{"compound": "K4LiNb3O10", "space_group": "#8", "method": "r2SCAN", "magnetic moment [μ_B/atom]": 0.00}
{"compound": "LiPtSb", "space_group": "#131", "method": "r2SCAN", "magnetic moment [μ_B/atom]": 0.00}
{"compound": "PdH", "space_group": "#131", "method": "r2SCAN", "magnetic moment [μ_B/atom]": 0.00}
{"compound": "Y2Mg2In", "space_group": "#139", "method": "r2SCAN", "magnetic moment [μ_B/atom]": 0.00}
{"compound": "Li2YInO4", "space_group": "#44", "method": "r2SCAN", "magnetic moment [μ_B/atom]": 0.00}
{"compound": "BaLaInTe3", "space_group": "#12", "method": "HSE06", "magnetic moment [μ_B/atom]": 0.00}
{"compound": "clinopyroxene NaInGe2O6", "method": "r2SCAN", "magnetic moment [μ_B/atom]": 0.00}
{"compound": "LaCdAsI2", "space_group": "#160", "method": "r2SCAN+rVV10", "magnetic moment [μ_B/atom]": 0.00}